[MACE-MPA-0 (machine-learned potential)] tetragonal MnAg₂AuS₄ (I4̄2m, tetragonal) (remark: doubtful: it relaxed to a cell whose proportions differ from the given one's by over 8%): V/N = 22.2 Å^3/atom